DFT results

| Compound | System | Method | Remark | ΔG(separated reactants → H-transfer TS3) at 25 °C [kJ/mol] |
|---|---|---|---|---|
| splitting of the Ge-H bond of the SiGe model compound Ge(SiH3)(OH)2-H by the F⁻ anion in water | explicit solvation by 3 further H2O, 1 mol dm⁻³ etchant, by an associative mechanism | DLPNO-CCSD(T)/CBS//B3LYP-D4 plus ωB97M-V/SMD solvation | this method missed its lab check; in ωB97M-V/SMD it lies below a neighboring minimum, so is no barrier from that side | 142.4 |